Simulation summary

We ran HSE06-D3(BJ)//r2SCAN+rVV10 on methanesulfonic acid adsorbed on amorphous HfO2 with 6.7 OH per 100 Å² of surface (lateral cell area: 1.19 nm²) (remark: not checked against measurements; one patch of a glass that a learned potential made) and found that its molecular ΔE_ads (negative for binding) is -1.32 eV.
When CaAuIn2 (Cmcm) (r2SCAN structure, axes a < c < b) is calculated with r²SCAN, the (ρ₀λ)_a, constant mean free path is 17.1 ×10⁻¹⁶ Ω m², the resistivity–mean free path product for transport along b, constant-λ approximation is 23.8 ×10⁻¹⁶ Ω m², the resistivity–mean free path product for transport along c, constant-λ approximation is 20.9 ×10⁻¹⁶ Ω m² and the resistivity-mean free path product ρλ in the constant-λ approximation (from the orientationally averaged conductivity) is 20.2 ×10⁻¹⁶ Ω m².
When the reaction Rh(Me-amd)(CO)* → Rh(CO)* + Me-amd* on Rh(111) (Me-amd: N,N'-dimethylacetamidinate) is calculated with harmonic transition-state theory on RPBE//rev-vdW-DF2, the log10 of the rate constant of the forward reaction in s⁻¹ at 200 °C is 7.8, the log10 of the rate constant of the forward reaction in s⁻¹ at 300 °C is 8.8, the log10 of the rate constant of the forward reaction in s⁻¹ at 400 °C is 9.4 and the log10 of the backward rate constant in site⁻¹ s⁻¹ at 300 °C and unit coverages is 10.5.
When gaseous Si(OH)(OtBu)3 (name: tris(tert-butoxy)(hydroxy)silane) is calculated with binary-encounter-Bethe (BEB) theory on Hartree-Fock orbitals with an ωB97M-V threshold (remark: not checked against measurements), the Maxwell-averaged electron ionisation rate coefficient ⟨σv⟩ at T_e = 2 eV is 3.9e-16 m³/s, the Maxwell-averaged electron ionisation rate coefficient ⟨σv⟩ at T_e = 3 eV is 4.2e-15 m³/s, the Maxwell-averaged electron ionisation rate coefficient ⟨σv⟩ at T_e = 5 eV is 3.6e-14 m³/s and the Maxwell-averaged electron ionisation rate coefficient ⟨σv⟩ at T_e = 10 eV is 2.2e-13 m³/s.
When the first transition state in the aqueous cleavage of the Zn-O bond of Zn(OH)(H2O)2-OIn(OH)2(H2O) (a cluster model of an oxide of In, Ga, Zn or Sn, such as IGZO or ITO) by HF with H3O⁺ (3 further explicit waters, etchant at 1 mol/L, its parts already together, a path on which the metal first binds the new group; at this point: Zn-F forms) is calculated with ωB97M-V/SMD//B3LYP-D4, the Wiberg bond index of the Zn–O bond to the leaving group is 0.18, the IAO atomic charge at the Zn centre is 1.58 e, the leaving O atom charge (IAO) is -1.01 e and the bond order (Wiberg) of the nascent Zn–F bond is 0.03.
We ran RPBE on r2SCAN+rVV10 geometries on Ca single atom on defective free-standing 1H-MoS2 monolayer with one missing Mo atom (remark: not checked against measurements; a trap on the path costs more to leave; assumes that the spin changes freely; leaving the opening costs more) and found that its through-sheet diffusion barrier from where the atom lands is 0.51 eV.
When an O atom (bonded to 2 In and 1 Ga; to 3 In and 1 Ga without the defect; 3.32 Å from the defect) at an O vacancy (charge 0; the missing O was bonded to 2 In and 1 Ga; nearest metals In at 1.7 Å, In at 1.8 Å, Ga at 2.2 Å, In at 3.6 Å and Zn at 3.8 Å) in a-In–Ga–Zn–O with cation ratio In:Ga:Zn = 10:1:1 is calculated with r²SCAN (remark: not checked against measurements; a learned potential made the glass; it may ionize in a larger cell; with the core hole its sign may differ), the O 1s binding energy shift in the initial-state approximation, relative to the O mean in the pristine film is 0.01 eV and the ΔE_B(O 1s, initial state) with respect to the same site in the defect-free cell is -0.39 eV.
When Cu (Fm-3m, No. 225) (tensile axis ∥ [111], all other σ_ij = 0) is calculated with r²SCAN (remark: past the first instability in r2SCAN), the deformation energy ΔE at 12.5% strain in tension is 99.9 meV atom⁻¹, the deformation energy ΔE at 15% strain in tension is 135.7 meV atom⁻¹, the deformation energy ΔE at 17.5% strain in tension is 173.8 meV atom⁻¹, the deformation energy ΔE at 18.1% strain in tension is 182.9 meV atom⁻¹, the deformation energy ΔE at 18.8% strain in tension is 192.8 meV atom⁻¹ and the deformation energy ΔE at 20% strain in tension is 212.7 meV atom⁻¹.
We ran optB88-vdW//rev-vdW-DF2 on the reaction HfNI* → HfN* + I* on Hf/N-terminated HfN(100) (remark: this method puts whole depositions too far uphill; the program warned about an electronic state) and found that its ΔE of reaction with adsorbates at infinite separation is 0.30 eV.
We ran r²SCAN on polar orthorhombic (Pca21) Hf0.5Zr0.5O2 with Ti on 6.25% of the cation sites (film orientation (111), -3% biaxial strain, Hf15Zr15Ti2O64 simulation cell, one quasi-random structure) (remark: not checked against measurements) and found that its direction-averaged clamped-strain static permittivity is 23.7, its out-of-plane static dielectric constant at fixed strain is 26.1, its average high-frequency dielectric constant ε_∞ is 5.02, its static dielectric tensor component ε_11 at fixed strain, with 1 along the long axis a is 20.5, its clamped static relative permittivity along b is 25.0 and its κ along the polar axis c (static, fixed strain) is 25.7.
When an In atom (neighbours O at 2.11, 2.12, 2.13, 2.16 and 2.21 Å; nearest metal Zn at 3.06 Å; 3.95 Å from the defect) at an O vacancy (charge +1; the missing O was bonded to 1 In and 2 Zn; nearest metals Zn at 1.7 Å, Zn at 2.2 Å, In at 2.2 Å, Zn at 2.8 Å and In at 3.2 Å) in a-In–Ga–Zn–O with cation ratio In:Ga:Zn = 1:1:2 is calculated with r²SCAN (remark: not checked against measurements; a learned potential made the glass; it may ionize in a larger cell; this method's Ga and In couplings were 30 to 70% too small in two measured radicals; the isotropic part lacks core polarization; this form is never the stable one in HSE06), the isotropic hyperfine parameter a for In-115 is 118 MHz, the principal value of A(¹¹⁵In) with the smallest magnitude is 117 MHz, the A_mid(¹¹⁵In) (hyperfine principal value of intermediate magnitude) is 118 MHz and the largest-magnitude eigenvalue of the In-115 hyperfine matrix is 119 MHz.
We ran r2SCAN+rVV10 on HfCl4/a-Si3N4 (4.3 F nm⁻², 4.3 NH nm⁻²) (adsorbed without dissociation, 0.86/nm²) (remark: one small patch, and a learned potential made the glass; the surface is metastable, as it has a lower form) and found that its shortest Hf(adsorbate)-N(surface) bond length is 2.38 Å, its shortest N-H···Cl hydrogen bond length, from surface H to acceptor Cl is 2.40 Å and its maximum change in Hf–Cl bond length upon adsorption is 0.053 Å.